First-principles data

Crystal; Space group; System; Theory; Result
Nb4VN6; #182; double counting: fixed, bands: r2scan, kelvin: 600; r²SCAN+DMFT at 600 K with a fixed double counting, paramagnetic; "paramagnetic DMFT band gap 0.0 eV; largest screened local moment along one axis from paramagnetic DMFT 0.86 μ_B"
Hf2V3MnH2; C2/m; double counting: fixed, bands: r2scan, kelvin: 600; r²SCAN+DMFT at 600 K with a fixed double counting, paramagnetic; "paramagnetic DMFT band gap 0.0 eV; DMFT quasiparticle mass enhancement m*/mb 1.26; DMFT Sommerfeld coefficient per mole of formula units 8.7 mJ/(mol K²); largest screened local moment along one axis from paramagnetic DMFT 0.28 μ_B; highest DMFT-calculated instantaneous local moment along the quantization axis 2.09 μ_B"
Mg2V2Rh5Al; #166; double counting: fixed, bands: r2scan, kelvin: 600; r²SCAN+DMFT at 600 K with a fixed double counting, paramagnetic; "paramagnetic DMFT band gap 0.0 eV; DMFT quasiparticle mass enhancement m*/mb 1.40; DMFT Sommerfeld coefficient per mole of formula units 39.7 mJ/(mol K²); largest screened local moment along one axis from paramagnetic DMFT 0.54 μ_B; highest DMFT-calculated instantaneous local moment along the quantization axis 1.83 μ_B"
VPd2; #63; u: 4.2, double counting: fixed, bands: pbesol, kelvin: 600; PBEsol+DMFT at 600 K with U = 4.2 eV and a fixed double counting, paramagnetic; "paramagnetic DMFT band gap 0.0 eV; DMFT quasiparticle mass enhancement m*/mb 1.50; DMFT Sommerfeld coefficient per mole of formula units 8.4 mJ/(mol K²); largest screened local moment along one axis from paramagnetic DMFT 0.70 μ_B; highest DMFT-calculated instantaneous local moment along the quantization axis 2.12 μ_B"
Nb6Mn6Ge4BAs; #189; double counting: fixed, bands: r2scan, kelvin: 600; r²SCAN+DMFT at 600 K with a fixed double counting, paramagnetic; "paramagnetic DMFT band gap 0.0 eV; largest screened local moment along one axis from paramagnetic DMFT 0.89 μ_B; highest DMFT-calculated instantaneous local moment along the quantization axis 2.21 μ_B"
ZrFe2Si2; #139; double counting: fixed, bands: r2scan, kelvin: 600; r²SCAN+DMFT at 600 K with a fixed double counting, paramagnetic; "paramagnetic DMFT band gap 0.0 eV; largest screened local moment along one axis from paramagnetic DMFT 1.14 μ_B; highest DMFT-calculated instantaneous local moment along the quantization axis 1.98 μ_B"
LaFeZn2Ga4; #115; double counting: fixed, bands: r2scan, kelvin: 600; r²SCAN+DMFT at 600 K with a fixed double counting, paramagnetic; "paramagnetic DMFT band gap 0.0 eV; largest screened local moment along one axis from paramagnetic DMFT 1.89 μ_B; highest DMFT-calculated instantaneous local moment along the quantization axis 2.24 μ_B"
TiV5Ga2; #160; double counting: fixed, bands: pbesol, kelvin: 600; PBEsol+DMFT at 600 K with a fixed double counting, paramagnetic; "paramagnetic DMFT band gap 0.0 eV; DMFT quasiparticle mass enhancement m*/mb 1.35; DMFT Sommerfeld coefficient per mole of formula units 19.3 mJ/(mol K²); largest screened local moment along one axis from paramagnetic DMFT 0.42 μ_B; highest DMFT-calculated instantaneous local moment along the quantization axis 2.02 μ_B"
Mn3Te4; #12; double counting: following, bands: pbesol, kelvin: 600; PBEsol+DMFT at 600 K, paramagnetic; "paramagnetic DMFT band gap 0.0 eV; largest screened local moment along one axis from paramagnetic DMFT 4.47 μ_B; highest DMFT-calculated instantaneous local moment along the quantization axis 4.54 μ_B"
Lu5ZrMnCo9Si2; #156; double counting: fixed, bands: pbesol, kelvin: 600; PBEsol+DMFT at 600 K with a fixed double counting, paramagnetic; "paramagnetic DMFT band gap 0.0 eV; DMFT quasiparticle mass enhancement m*/mb 1.67; DMFT Sommerfeld coefficient per mole of formula units 78.1 mJ/(mol K²); long-lived local magnetic moment (DMFT) 1.75 μ_B; DMFT instantaneous local magnetic moment 2.61 μ_B"
Co4Ga; R-3m; -; PBEsol+DMFT at 600 K with a fixed double counting, paramagnetic; "paramagnetic DMFT band gap 0.0 eV; DMFT quasiparticle mass enhancement m*/mb 3.43; DMFT Sommerfeld coefficient per mole of formula units 180.5 mJ/(mol K²); highest DMFT-calculated instantaneous local moment along the quantization axis 1.71 μ_B; largest screened local moment along one axis from paramagnetic DMFT 1.19 μ_B"
Ni4Pd5Cu; P4/m; u: 4.0, double counting: fixed, bands: pbesol, kelvin: 600; PBEsol+DMFT at 600 K with U = 4 eV and a fixed double counting, paramagnetic; "paramagnetic DMFT band gap 0.0 eV; DMFT quasiparticle mass enhancement m*/mb 1.51; DMFT Sommerfeld coefficient per mole of formula units 99.5 mJ/(mol K²); largest screened local moment along one axis from paramagnetic DMFT 0.43 μ_B; highest DMFT-calculated instantaneous local moment along the quantization axis 1.09 μ_B"
Co2Pd3Ge3; #193; double counting: fixed, bands: r2scan, kelvin: 600; r²SCAN+DMFT at 600 K with a fixed double counting, paramagnetic; "paramagnetic DMFT band gap 0.0 eV; DMFT quasiparticle mass enhancement m*/mb 1.39; DMFT Sommerfeld coefficient per mole of formula units 12.3 mJ/(mol K²); largest screened local moment along one axis from paramagnetic DMFT 0.24 μ_B; highest DMFT-calculated instantaneous local moment along the quantization axis 1.40 μ_B"
ScTi3Co3Pd9; #164; double counting: fixed, bands: pbesol, kelvin: 600; PBEsol+DMFT at 600 K with a fixed double counting, paramagnetic; "paramagnetic DMFT band gap 0.0 eV; DMFT quasiparticle mass enhancement m*/mb 2.01; DMFT Sommerfeld coefficient per mole of formula units 93.9 mJ/(mol K²); largest screened local moment along one axis from paramagnetic DMFT 0.83 μ_B; highest DMFT-calculated instantaneous local moment along the quantization axis 1.62 μ_B"
MnFe4SiB2; #140; double counting: fixed, bands: r2scan, kelvin: 600; r²SCAN+DMFT at 600 K with a fixed double counting, paramagnetic; "paramagnetic DMFT band gap 0.0 eV; largest screened local moment along one axis from paramagnetic DMFT 1.43 μ_B; highest DMFT-calculated instantaneous local moment along the quantization axis 2.32 μ_B"
NiPd5Hg4; #123; -; r²SCAN+DMFT at 600 K with a fixed double counting, paramagnetic; "paramagnetic DMFT band gap 0.0 eV; highest DMFT-calculated instantaneous local moment along the quantization axis 1.05 μ_B; largest screened local moment along one axis from paramagnetic DMFT 0.72 μ_B"